PBEsol gives AgSnSb (space group No. 216) an energy of formation of 0.03 eV/atom.

optPBE-vdW gives SnGe (space group No. 51) (remark: doubtful: it includes the strain energy of another functional's geometry) an energy of formation of 0.07 eV/atom.

HSE06 predicts that Cs2PdSb2 (space group Cmcm) has an energy of formation of -0.63 eV/atom.

HSE06 gives Sc6Bi2SbSe3 (space group C2/m) an energy of formation of -1.32 eV/atom.

PBEsol predicts that SrAu2Zn2 (space group I4/mmm) has an energy of formation of -0.49 eV/atom.

PBEsol gives Mg2Sb3As (space group No. 8) an energy of formation of -0.16 eV/atom.

r2SCAN predicts that CaMgLa2 (space group P4/mmm) has an energy of formation of -0.02 eV/atom.

HSE06 predicts that Cr12Ga2Sn (space group No. 87) has an energy of formation of 0.88 eV/atom.

mBEEF gives Sn3Pt2S10 (space group No. 12) (remark: doubtful: it includes the strain energy of another functional's geometry) an energy of formation of -0.42 eV/atom.

PET-OMat-S (machine-learned potential) predicts that Zr12Al5InN6 (space group No. 189) has an energy of formation of -1.12 eV/atom.

r2SCAN+D3(BJ) predicts that a nanosheet of Hf3ZrSeTe7 (space group No. 8) (thickness 1 layer) has an energy of formation of -0.97 eV/atom.

MS-PBEl gives Ta2V3Sn (space group No. 194) (remark: doubtful: it includes the strain energy of another functional's geometry) an energy of formation of -0.08 eV/atom.